With rev-vdW-DF2, we obtain for the band of the wag of SbH2 bonded to Si (mixed with the motion of the slab's own bonds; one mode per cell) at the reacting site after the step SbH3(g) → SbH2* + H* (at two bonded surface atoms (bare Si and bare Si)) on otherwise H-passivated (110) surface of Si (in-plane cell area of 1.3 nm²) (remark: not checked against measurements; the product may have lower forms) an infrared intensity (per cell, field normal to the surface) of 5.8 km/mol. With rev-vdW-DF2, we obtain for the band of the O-H stretch of OH bonded to Si (3 modes per cell) at the reacting site before the step O-H* + MoOCl4 → O-MoOCl3* + HCl on α-cristobalite SiO2(101) with 4.9 single silanols per nm² (1.6 nm² cell) (remark: not checked against measurements) an infrared intensity (per cell, field normal to the surface) of 6.6 km/mol. Calculations on the band of the O-H stretch of weakly hydrogen-bonded OH bonded to two Al (2 modes per cell) at the reacting site after the step O-H* + SiCl4 → O-SiCl3* + HCl on hydroxylated (0001) surface of α-Al$_2$O$_3$ at a bridging OH coverage of 15.3 nm⁻² (in-plane cell area of 1.4 nm²) with r2SCAN+rVV10 (remark: not checked against measurements; the product may have lower forms) yield an infrared intensity (per cell, field normal to the surface) of 150 km/mol. With PBEsol, we obtain for the band of the symmetric C-H stretch of CH3 bonded to Si (one mode per cell) at the reacting site after the step N-H* + SiMe2(NMe2)2 → N-SiMe(NMe2)2* + CH4 on β-phase Si$_3$N$_4$ (0001) surface with areal densities of 6.0 NH$_2$/nm² and 6.0 NH/nm² (in-plane cell area of 1.5 nm²) (remark: not checked against measurements; the product may have lower forms; rough, from few k-points) an infrared intensity (per cell, summed over both in-plane directions) of 7.8 km/mol.